Computed values

## magnesium titanium oxide (Mg3Ti2O7) [Cmc21], (001) biaxial strain, ε∥ = +2.4%, ε⊥ = 0
DFT-PBEsol results
calculated lowest direct bandgap: 2.964 eV